In experiments on CoPt (P4/mmm), the density is 15.5 g/cm³.
Task: estimate the DFT-PBEsol result for Bh CoPt.
Answer: lattice constant a 2.680 Å, lattice constant c 4.202 Å, density 16.13 g/cm³, mean distance to the nearest neighbour 2.609 Å and shortest distance between two atoms 2.609 Å